First-principles data

We ran r²SCAN, against HSE06's band edges on F on O's site in Na2Sc2Si3O10 (P-1) and found that its dopant donor level below the CBM is 1.39 eV and its distance of the deepest charge transition level from the closer band edge is 1.39 eV. When fluorine replacing oxygen in Rb₂Si₃B₂O₁₀ (I2₁2₁2₁, #24) is calculated with r²SCAN, against HSE06's band edges, the dopant donor level below the CBM is 0.96 eV, the acceptor level above the VBM is 5.77 eV and the distance of the deepest charge transition level from the closer band edge is 0.96 eV.